Calculated properties

Formula	Space group	Case	Method	Remark	Result
N2SiZn	#160	at the lattice parameters of ZnGeN2	MACE-MPA-0 (machine-learned potential)	-	lowest ω_opt(Γ) (< 0 if imaginary) 165.2 cm-1
alpha-N4Si3	-	ε_biax = -0.8% in the (10-10) plane	GFN1-xTB (tight binding)	-	total energy per atom referenced to zero strain 1.607 meV per atom; mean in-plane stress σ∥ (positive = tensile) -2.831 GPa
Ba2O6SnTi	#123	[100] axis strained uniaxially by +1%	r2SCAN+rVV10	-	calculated bandgap energy 2.1 eV
Ge3S2Se2Sn	#44	-	LAK	doubtful: it includes the strain energy of another functional's geometry	heat of formation -0.1 eV atom⁻¹